First-principles data

Q: What does rev-vdW-DF2//r2SCAN+rVV10 give for the etch step (*Si)2(*SiF)SiF + HF(g) → (*Si)(*SiF)SiF2 + *SiH (HF breaking the Si-Si back bond; biaxially strained by +2%) on Si(100)-2×1 with the dangling bond of every dimer atom saturated by one F (periodic slab with a lateral area of 1.23 nm²) (remark: not checked against measurements)?
A: The initial-state adsorption energy E$_{ad}$ (negative for binding) is -0.37 eV and the product energy relative to the separated reactants is -0.74 eV.

Q: What does HSE06-D3(BJ)//r2SCAN+rVV10 with a ωB97M-V cluster correction give for the etch step (*O)2SiF2 + COF2(g) → (*O)SiF3 + *OCOF (COF2 breaking the Si-O back bond) on amorphous SiO$_2$ surface with 4.1 fluorine atoms per square nanometer (reacting Si: initial d(Si-F) = 1.56, 1.58 Å, d(Si-O) = 1.60, 1.61 Å, 1.61 Å bond broken, 1.45 nm² supercell) (remark: not checked against measurements; one patch of a glass that a learned potential made; one site of one small amorphous model; the surface is metastable, as it has a lower form)?
A: The initial-state adsorption energy E$_{ad}$ (negative for binding) is -0.30 eV and the product energy relative to the separated reactants is -0.12 eV.